Simulation summary

r2SCAN run on rhombohedral K2ZnSb in R3m, rhombohedral finished: magnetic moment per atom = 0.00 Bohr magnetons per atom